Simulation summary

formula; symmetry; system; theory; result
Bi₂Ni₂O₅; P1̄, #2; -; r²SCAN+U+rVV10; "calculated density 8.15 g/cm^3; E_compound − E_competing phases 36 meV per atom"
CaRu₂O₅; C2/c, #15; -; r²SCAN; "calculated density 6.18 g/cm^3; E_compound − E_competing phases 84 meV per atom; cohesive energy 5.27 eV/atom"
ReCoCu2AuGe; P21/m; -; r²SCAN; "calculated density 12.93 g/cm^3; E_compound − E_competing phases 156 meV per atom; cohesive energy 4.46 eV/atom; DOS at the Fermi level 0.41 per eV per atom"
LuHfCo₄; F4̄3m, #216; -; r²SCAN; "calculated density 11.61 g/cm^3; E_compound − E_competing phases 39 meV per atom; cohesive energy 5.13 eV/atom; DOS at the Fermi level 0.91 per eV per atom"
GeIrF8; C2/c; -; r²SCAN; "calculated density 5.52 g/cm^3; E_compound − E_competing phases 6 meV per atom; cohesive energy 3.85 eV/atom"
CuCoInO₄; Imma, #74; -; r²SCAN+U; calculated density 6.25 g/cm^3
hafnium oxynitrate; I4̄, #82; -; r²SCAN+rVV10; "calculated density 3.79 g/cm^3; E_compound − E_competing phases 78 meV per atom; cohesive energy 4.87 eV/atom"
ScAl₄Bi₄; P2₁/m, #11; -; r²SCAN+rVV10; "calculated density 7.05 g/cm^3; E_compound − E_competing phases 44 meV per atom; cohesive energy 3.44 eV/atom; DOS at the Fermi level 0.26 per eV per atom"
Sc₂Sn₃N₄; R3̄m, #166; -; r²SCAN+rVV10; "calculated density 6.08 g/cm^3; E_compound − E_competing phases 207 meV per atom; cohesive energy 5.03 eV/atom; DOS at the Fermi level 0.12 per eV per atom"
Sm₄EuNi₃C; P2₁/m, #11; -; r²SCAN; "calculated density 7.70 g/cm^3; E_compound − E_competing phases 87 meV per atom; DOS at the Fermi level 0.63 per eV per atom"
V₃W₂B₄C₃; P6̄m2, #187; -; r²SCAN; "calculated density 9.34 g/cm^3; E_compound − E_competing phases 59 meV per atom; cohesive energy 6.98 eV/atom; DOS at the Fermi level 0.28 per eV per atom"
MgNiO(BO₃); P2₁/c, #14; -; r²SCAN+U; "calculated density 4.06 g/cm^3; E_compound − E_competing phases 27 meV per atom"
AgTiVO₅; P2₁/m, #11; no spin; r²SCAN; "calculated density 4.70 g/cm^3; cohesive energy 5.66 eV/atom"
HgThMoSe₆; P1, #1; -; r²SCAN+rVV10; "calculated density 6.84 g/cm^3; E_compound − E_competing phases 70 meV per atom; cohesive energy 4.19 eV/atom"
WBeB; P6̄2m, #189; -; r²SCAN; "calculated density 11.90 g/cm^3; E_compound − E_competing phases 49 meV per atom; cohesive energy 6.28 eV/atom; DOS at the Fermi level 0.33 per eV per atom"
K₃Cu₂F₉; R3̄c, #167; -; r²SCAN; "calculated density 3.51 g/cm^3; E_compound − E_competing phases 18 meV per atom; cohesive energy 3.64 eV/atom"